Computed values

Compound  Space group  System  Theory  Upper cut-off frequency enclosing 50% of the integrated spectral thermal conductivity κ(ω) [cm^-1]  Upper cut-off frequency enclosing 90% of the integrated spectral thermal conductivity κ(ω) [cm^-1]
Mn11Pd21  P4/mmm  at 600 K  r²SCAN  56  134